Simulation summary

crystal	system	method	shortest adsorbate-surface Al(ads)···F(surf) contact (non-bonded) [Å]
AlMe2Cl adsorbed on fluorinated α-Al2O3(0001), with 15.3 bridging F per nm²	coverage 0.73 per nm², intact	r²SCAN+rVV10	2.81